| Formula | System | Functional | Remark | Result |
|---|---|---|---|---|
| MoO<sub>2</sub>Br<sub>2</sub>* + Si* -> MoO<sub>2</sub>Br* + SiBr* on Mo (110) | - | optB88-vdW//rev-vdW-DF2 | this method puts whole depositions too far uphill | reaction energy (each species adsorbed separately) 0.77 eV |
| bare Ru(0001) | reaction HfCp(NMe2)3 → C11H22HfN3* + H* (by C-H scission; HfCp(NMe2)3 = (cyclopentadienyl)tris(dimethylamido)hafnium) at a full inhibitor layer of 1,3-dimethylimidazol-2-ylidene (bound by IMe → C5H7N2* + ½ H2; 3.8 per nm²), less one molecule per cell,, 1.57 nm² cell | rev-vdW-DF2//r²SCAN+rVV10 | not checked against measurements; a product has no bond to the surface, and might desorb | reaction energy (from the separated reactants to the adsorbed products) 0.20 eV |